We ran HSE06 hybrid DFT on YInCu$_2$Te$_4$ (P2/m) and found that its electron effective mass is 0.15 m_e.